1. polar orthorhombic HfO$_{2}$ (space group Pca2_1) with 12.5% of the cations replaced by Lu and 12.5% by Nb, zero external stress, one Hf$_{24}$Lu$_{4}$Nb$_{4}$O$_{64}$ SQS supercell, one domain, index 1 for the long axis and 3 for the polar axis, pointing along P relative to fluorite: r²SCAN+rVV10 (remark: not checked against measurements) piezoelectric strain coefficient d$_{33}$ -2.1 pm/V, piezoelectric strain coefficient d$_{31}$ -3.8 pm/V, piezoelectric strain coefficient d$_{32}$ -2.0 pm/V, piezoelectric strain coefficient d$_{15}$ -3.2 pm/V, piezoelectric strain coefficient d$_{24}$ 8.0 pm/V, effective thin-film piezoelectric constant d33,f, clamped in plane, along c -3.86 pm/V
2. zircon-type hafnium orthosilicate, hydrogen interstitial next to a hafnium vacancy defect, charge 0, spin 1/2, about C1 symmetry, nucleus: O with 1 Si at 1.70 Å and 1 Hf at 2.40 Å, with the most spin: HSE06 (remark: this charge is never the stable one) oxygen-17 hyperfine interaction tensor eigenvalue closest to zero 89.0 MHz, principal component of A(¹⁷O) with the second-largest magnitude 92.2 MHz, ¹⁷O A-tensor eigenvalue of largest magnitude -303 MHz, core-polarisation term of the isotropic ¹⁷O HFCC 110 MHz
3. NH adsorbed on Mo(111), lateral cell area: 1.2 nm²: RPBE//rev-vdW-DF2 average formation energy per adsorbate with respect to NH$_{3}$ and H$_{2}$ gases, 0.8 adsorbates/nm² -0.34 eV, average formation energy per adsorbate with respect to NH$_{3}$ and H$_{2}$ gases, 3.3 adsorbates/nm² -0.44 eV, average formation energy per adsorbate with respect to NH$_{3}$ and H$_{2}$ gases, 5.8 adsorbates/nm² -0.32 eV, average formation energy per adsorbate with respect to NH$_{3}$ and H$_{2}$ gases, 7.5 adsorbates/nm² -0.32 eV
4. surface decomposition of Ti(CH$_{3}$)* to Ti(CH$_{2}$)* + H* on the Si termination of TiSi$_{2}$(111) in the C54 phase: r²SCAN+rVV10//rev-vdW-DF2 (remark: this method puts whole depositions too far uphill) reaction energy with each species adsorbed separately 0.22 eV
5. gas-phase reaction SiMe3(SMe) → SiMe3 + SMe: CCSD(T)//PBE0-D3(BJ) (remark: not checked against measurements) DH_298 (bond dissociation enthalpy) 372.7 kJ/mol
6. clean Si(001)-(2×1), reaction SiH4(g) → SiH3* + H* (dissociative adsorption) at facing atoms of two dimer rows (bare Si and bare Si), lateral cell area of 2.36 nm²: r²SCAN+rVV10 (remark: a state with two lone dangling bonds may have a lower, spin-polarized form) ΔE$_{ZPE}$ of the product state, referenced to the separated reactants 0.06 eV
7. a-SiOCN containing 11 at.% H (Si$_{40}$O$_{40}$N$_{18}$C$_{10}$H$_{14}$ cell), reaction Si-N + H2 → Si-H + H-N of one molecule with one Si-N bond, at one 1.74 Å bond picked for a low transition state, with the attacked Si bonded to 1 O, 1 N and 2 C, and the leaving N to 1 H and 2 Si at angles of 113° and 121° to the bond: r²SCAN+rVV10 (remark: the glass is a bond-switching model; the highest of 2 saddles) ZPE(TS) − ZPE(free gas) − ZPE(empty glass) 0.12 eV
8. pair of neutral Y and Sn atoms in vacuum, Y → Sn (at rest), vs. E$_{lab}$, classical scattering on the repulsive part of V(r), lowest state found: scalar-relativistic r²SCAN (remark: not checked against measurements) elastic stopping cross section at 175 eV 462 eV Å², elastic stopping cross section at 525 eV 855 eV Å², elastic stopping cross section at 1749 eV 1580 eV Å², elastic stopping cross section at 5247 eV 2520 eV Å²
9. α-quartz silicon dioxide (P3$_{2}$21, No. 154), iron replacing silicon, charge -1, spin 5/2, about C2 symmetry, nucleus: Fe with 4 O at 1.83 to 1.84 Å, part of the defect and with the most spin: PBEsol on HSE06 geometries net spin within the atom's Voronoi cell 4.009 electrons
10. O⁻ + Sc(OH) dissociation channel of isolated ScO(OH)⁻: ωB97M-V//ωB97X-D3(BJ) (remark: not checked against measurements; spin-contaminated) dissociation energy D_0 5.95 eV
11. [RuOF$_{3}$(OH)(H$_{2}$O)](aq), distorted octahedral coordination, spin singlet: ωB97M-V/SMD//B3LYP-D4 with no outer waters lowest Ru–F Wiberg bond index 0.48, max. WBI(Ru–F) 0.54, Ru–oxo Wiberg bond index 1.92, Wiberg bond order of the Ru–hydroxide bond 0.82, Ru–O(water) Wiberg bond order 0.17
12. the reaction Ta(CH3NCH2)(N(CH3)2)* → Ta(N(CH3)2)* + CH3NCH2* on Si-terminated TaSi2(10-12): RPBE//rev-vdW-DF2 (remark: this method puts whole depositions too far uphill) reaction energy with each species adsorbed separately -0.12 eV